DFT results

1. TaNbS2Se2, sheet, +1.6% biaxial strain in its plane: r2SCAN near-Fermi-level density of states (DOS, window half-width ≈ 0.2 eV) 0.502 states/eV per atom
2. Cs [Im-3m], -0.8% uniaxial strain along [001]: PBEsol near-Fermi-level density of states (DOS, window half-width ≈ 0.2 eV) 1.281 states/eV per atom, Fermi-surface average of vF 5.321 10⁵ m/s
3. MoRu2Ir2Al4 [P3m1], +3% uniaxial strain along [0001], other dimensions held: SCAN near-Fermi-level density of states (DOS, window half-width ≈ 0.2 eV) 0.674 states/eV per atom, strain energy 10.71 meV atom⁻¹, σ_uniaxial (tensile > 0) 6.831 GPa
4. Co2AgPd2Si5 [P4mm]: PBEsol near-Fermi-level density of states (DOS, window half-width ≈ 0.2 eV) 0.515 states/eV per atom
5. ZnAg3 [Pm-3m]: PBE near-Fermi-level density of states (DOS, window half-width ≈ 0.2 eV) 0.278 states/eV per atom, Fermi-surface average of vF 11.72 10⁵ m/s, G_Hill 27.22 GPa, Young's modulus E in the Hill approximation 74.20 GPa, elastic constant C11 109.4 GPa, elastic constant C12 80.82 GPa
6. TiSnAs2S2 [Imm2]: PBE near-Fermi-level density of states (DOS, window half-width ≈ 0.2 eV) 0.544 states/eV per atom
7. Pb2TiMnO6 [P4/mmm]: PBE+U near-Fermi-level density of states (DOS, window half-width ≈ 0.2 eV) 0.160 states/eV per atom, spin polarisation of the electronic states near the Fermi level 64.18 %, largest atomic spin magnetic moment 3.170 Bohr magnetons
8. Zr2Co2In [P4/mbm], +3% uniaxial strain along [100], other dimensions held: PBEsol (remark: doubtful: the k-mesh, or the interpolation on it, may be too coarse) near-Fermi-level density of states (DOS, window half-width ≈ 0.2 eV) 0.925 states/eV per atom
9. La2BiAlO6 [P4/mmm]: r2SCAN (remark: doubtful) near-Fermi-level density of states (DOS, window half-width ≈ 0.2 eV) 0.274 states/eV per atom
10. Ga4NPAs2 [Pmm2]: LDA (remark: doubtful) near-Fermi-level density of states (DOS, window half-width ≈ 0.2 eV) 0.205 states/eV per atom
11. SnSTe, ultrathin sheet: PBEsol near-Fermi-level density of states (DOS, window half-width ≈ 0.2 eV) 0.618 states/eV per atom
12. LiAg2Bi [Fm-3m], keeping the LiAg2Sb lattice: LDA (remark: doubtful) near-Fermi-level density of states (DOS, window half-width ≈ 0.2 eV) 0.159 states/eV per atom
13. Ti2SiGe [Pmmm]: LDA near-Fermi-level density of states (DOS, window half-width ≈ 0.2 eV) 0.564 states/eV per atom
14. TaNb2CN2 [Imm2], (001) in-plane biaxial strain of +3%, no out-of-plane cell relaxation: PBEsol near-Fermi-level density of states (DOS, window half-width ≈ 0.2 eV) 0.379 states/eV per atom, strain energy 43.01 meV atom⁻¹, average in-plane stress (tensile positive) 20.16 GPa
15. Ag4PdNiSn2 [Pm], biaxial ε∥ = +1%, (001) plane: PBE+rVV10L near-Fermi-level density of states (DOS, window half-width ≈ 0.2 eV) 0.406 states/eV per atom
16. HgCoO2 [R3m]: PBEsol (remark: not the ground state) near-Fermi-level density of states (DOS, window half-width ≈ 0.2 eV) 0.570 states/eV per atom, Fermi-surface average of vF 1.940 10⁵ m/s, spin polarisation of the electronic states near the Fermi level -8.15 %, largest atomic spin magnetic moment 0.595 Bohr magnetons